First-principles data

1. copper cadmium gallium telluride CuCdGaTe3 in Cm: MACE-MPA-0 (machine-learned potential) lowest zone-center optical phonon frequency (negative if imaginary) 43.85 cm⁻¹
2. SrCr2C2 in I4/mmm, -1% biaxial strain in the (001) plane: GGA-PBEsol lowest zone-center optical phonon frequency (negative if imaginary) 90.02 cm⁻¹
3. Bi2O2Te in I4/mmm: r2SCAN meta-GGA lowest zone-center optical phonon frequency (negative if imaginary) 20.49 cm⁻¹
4. HfZr3Hg2 in P4mm, on the lattice of HfZr3Pt2: r2SCAN meta-GGA lowest zone-center optical phonon frequency (negative if imaginary) 77.76 cm⁻¹
5. ZrMoS2Te2 in P-6m2: rVV10 lowest zone-center optical phonon frequency (negative if imaginary) 24.56 cm⁻¹
6. calcium dioxide in C2/c, +3% uniaxial strain along [010], other dimensions held: r2SCAN meta-GGA lowest zone-center optical phonon frequency (negative if imaginary) 164.3 cm⁻¹, average high-frequency dielectric constant 3.173, direction-averaged n(0) 1.781 [measured: unstrained CaO2 (tetragonal, I4/mmm): refractive index = 1.895 (at 589 nm)]
7. L10 FePt in P4/mmm: GGA-PBEsol lowest zone-center optical phonon frequency (negative if imaginary) 167.4 cm⁻¹
8. CoSiN2 in P63/mmc: HSE06 hybrid DFT lowest zone-center optical phonon frequency (negative if imaginary) 90.85 cm⁻¹
9. Co-Pt-Fe compound CoPt5Fe2 in I4/mmm: PET-OMat-S (machine-learned potential) lowest zone-center optical phonon frequency (negative if imaginary) 51.47 cm⁻¹
10. Hf4CB3 in Pm-3m: GGA-PBEsol lowest zone-center optical phonon frequency (negative if imaginary) 129.8 cm⁻¹, EPC constant λ 0.346, 300 K electron mean free path 11.20 nm
11. Ga6AlAsSb6 in Imm2: HSE06 hybrid DFT lowest zone-center optical phonon frequency (negative if imaginary) 41.57 cm⁻¹
12. Ni2VPO7 in Cm: r2SCAN meta-GGA lowest zone-center optical phonon frequency (negative if imaginary) 132.1 cm⁻¹
13. Heusler NbCo2Al in Fm-3m, +0.8% biaxial strain in the (001) plane: r2SCAN meta-GGA lowest zone-center optical phonon frequency (negative if imaginary) 218.8 cm⁻¹
14. Ba-Au compound Ba2Au in P-3m1: WC lowest zone-center optical phonon frequency (negative if imaginary) 69.54 cm⁻¹
15. stannite CZGS: MACE-MPA-0 (machine-learned potential) lowest zone-center optical phonon frequency (negative if imaginary) 77.04 cm⁻¹
16. zirconium indium gallium nitride Zr6InGa2N3 in C2/m: GGA-PBEsol lowest zone-center optical phonon frequency (negative if imaginary) 87.61 cm⁻¹